According to r²SCAN, MnPdGe (Pnma, no. 62) has a formation energy per atom of -0.4 eV atom⁻¹.
According to r²SCAN+rVV10, MgPdBr6 (Pnn2, no. 34) has a formation energy per atom of -0.8 eV atom⁻¹.
According to r²SCAN+rVV10, Ta3TeI4Br3 (P3m1, no. 156) has a formation energy per atom of -0.7 eV atom⁻¹.
According to r²SCAN, Ba2CaBN3 (P4/mmm, no. 123) has a formation energy per atom of -1.0 eV atom⁻¹.
At the GGA-PBE level, Ti2OsCu3Al2 (Pn-3m, no. 224) shows a formation energy per atom of -0.3 eV atom⁻¹.
According to GGA-PBE, RbCu2TaTe4 (Ama2, no. 40) has a formation energy per atom of -0.5 eV atom⁻¹.
At the r²SCAN+rVV10 level, CsInSn2Br6 (Pmc21, no. 26) shows a formation energy per atom of -1.1 eV atom⁻¹.
According to r²SCAN, Ge (P6/mmm) has a formation energy per atom of 0.4 eV atom⁻¹.
At the r²SCAN level, V2Be3Si (R-3m) shows a formation energy per atom of -0.5 eV atom⁻¹.
According to HSE, RbAg2Cl3 (Immm) has a formation energy per atom of -1.1 eV atom⁻¹.
At the HSE level, LuAsO3 (R3c, no. 161) shows a formation energy per atom of -2.3 eV atom⁻¹.
According to GGA-PBE, Mn2Fe2Co5Sn (R-3m, no. 166) has a formation energy per atom of -0.1 eV atom⁻¹.
At the r²SCAN+rVV10 level, Sc2ClF5 (Cmmm, no. 65) shows a formation energy per atom of -4.0 eV atom⁻¹.
At the GGA-PBE level, BaSbCl (Pnma, no. 62) shows a formation energy per atom of -1.6 eV atom⁻¹.
At the r²SCAN+rVV10 level, NaAlS2 (I-42d) shows a formation energy per atom of -1.4 eV atom⁻¹.
According to r²SCAN+rVV10, AgTaCl7 (P-1, no. 2) has a formation energy per atom of -1.3 eV atom⁻¹.